Computed values

Formula  Case  Functional  Remark  ²⁵Mg nuclear quadrupole coupling constant [MHz]  Spin density integrated over the atom's Voronoi cell [electrons]
theta-alumina  Ga on the Al site complexed with Mg on the Al site (GaAl–MgAl), charge 0, spin 1/2, on the Al site with 4 O at a mean 1.77 Å and the Al site with 6 O at a mean 1.93 Å, about C1 symmetry, nucleus: Mg with 6 O at 1.96 to 2.13 Å, part of the defect, 2.13 Å from the atom with the most spin  r²SCAN on HSE06 geometries  HSE06, which gave the structure, may spread the hole too far  7.23  -0.004